Calculated properties

Compound	Space group	Functional	Formation energy [eV per atom]	expt.
La₂N₃NaNi₂	I4/mmm	GGA-PBE	-0.69	-
Pb3TeO6	C2/m	r²SCAN	-1.22	-
boron orthophosphate	Pc	HSE06	-2.41	-
C15 Ni₂Np	-	r²SCAN	-0.31	-
RbSiB	C2/m	GGA-PBEsol	0.25	-
BaMgO₂	P3₁21	r²SCAN	-2.81	-
CuO₃V	Im3̄	GGA-PBE	-1.60	-
Ge₃PdSr	I4mm	r²SCAN	-0.57	-
As₂Fe₃Ni₂Rb	R3̄m	r²SCAN	-0.29	-
barium difluoride	P4/nmm	GGA-PBE	-3.82	BaF2 (Fm-3m): formation enthalpy -286.9 kcal/mol, or -4.147 eV/atom (single crystal, 298 K)
Bi3InO5Te	Pc	r²SCAN+rVV10	-1.28	-
Li₂NaSi	F4̄3m	GGA-PBE	0.02	-